Calculated properties

r2SCAN+rVV10 gives SnPb2SiO8 in Cmm2 an average volume per atom of 11.7 Å³/atom.
HSEsol predicts that monoclinic Li4GeSiS6 in Cm has a computed Eg (direct) of 3.558 eV.
GGA-PBEsol gives monoclinic aluminium sulfide in Cc a harmonic mean of the directional hole effective masses of 1.388 m₀.
GGA-PBE gives hexagonal BaSrZr2S6 in P-6m2 (at 1 gigapascals) an average volume per atom of 24.8 Å³/atom.